We ran TM on CsCl-type ruthenium monosilicide (+3.38% shear strain between [110] and [001]) and found that its near-Fermi-level density of states (DOS, window half-width ≈ 0.2 eV) is 0.109 states/eV per atom, its E<sub>strain</sub> is 4.200 meV per atom and its shear stress τ is 3.354 GPa.
When NiCuGaAl (F-43m) is calculated with r2SCAN, the length of lattice vector a is 5.819 angstrom, the mass density is 7.379 g cm⁻³ and the average nearest-neighbor distance ⟨d<sub>NN</sub>⟩ is 2.520 angstrom.
We ran PBEsol on monoclinic Cu<sub>2</sub>HgSiSeS<sub>2</sub>Te (Cm, monoclinic) (-1% uniaxial strain along [100]) (remark: without LO-TO splitting) and found that its maximum zone-center phonon frequency (no LO-TO splitting) is 444 1/cm.
When ScBi3Se2Te4 (Pm) is calculated with rVV10, the m<sub>h</sub>* (harmonic average over directions) is 0.835 mₑ, the G<sub>H</sub> is 18.51 GPa, the isotropic Young's modulus in the Voigt–Reuss–Hill (VRH) scheme is 46.67 GPa, the Γ-point frequency of the computational cell's topmost phonon branch is 200.4 1/cm and the VRH Poisson's ratio is 0.261.